DFT results

Task: estimate the Boltzmann equation in the hybrid HSE06, with Sr's mass set to 40.1 result for SrCa5O6 (C2/m, No. 12) (temperature: 600, mass of: Sr, mass: 40.1).
Answer: average κ_L at 600 K (HSE06 BTE, one element's mass modified) 5.70 W m-1 K-1, phonon thermal conductivity κ_ph in the best heat-conducting direction at 600 K from HSE06 Boltzmann transport, with the mass of one atomic species altered 6.12 W m-1 K-1, phonon thermal conductivity κ_ph in the lowest-κ direction at 600 K, from the Boltzmann equation with the HSE06 hybrid functional and a modified mass for one element 5.28 W m-1 K-1, HSE06 BTE anisotropy factor of κ_lat (max/min over directions) at T = 600 K with the mass of one atomic species changed 1.16, directionally averaged lattice thermal conductivity of the isotopically pure crystal at 600 K from the Boltzmann transport equation using HSE06, with an altered atomic mass for one element 5.72 W m-1 K-1 and average fractional linewidth Γ/ω at T = 600 K from the HSE06 phonon BTE with a fictitious mass for one atomic species 4.84 %